{"formula": "Cd₄Zn₂Se₃STe₂", "sg": "No. 8", "xc": "PBEsol", "energy of mixing ΔE_mix (reference states: Cd₂ZnS₂Te and Cd₂ZnSe₂Te, both in space group P3m1) [meV/atom]": 7.984}